Computed values

Within PBEsol with the coupling to phonons, TaHgPbBi [P4/nmm] is found to have a Sommerfeld coefficient γ of 9.90 mJ/(mol K²). Within PBEsol with the coupling to phonons, Na3Mg [Pm-3m] is found to have a Sommerfeld coefficient γ of 5.73 mJ/(mol K²). Within PBEsol with the coupling to phonons, Ba2Sr [Cmcm] is found to have a Sommerfeld coefficient γ of 9.26 mJ/(mol K²). Within PBEsol with the coupling to phonons, BaCu2 [P6/mmm] is found to have a Sommerfeld coefficient γ of 3.62 mJ/(mol K²).